Simulation summary

Formula, Space group, Theory, Density of states within about 0.2 eV of the Fermi level [states/eV per atom], Mean Fermi velocity [10⁵ m/s]
hexagonal Se2SnTa, P-6m2, LDA, 0.424, 5.064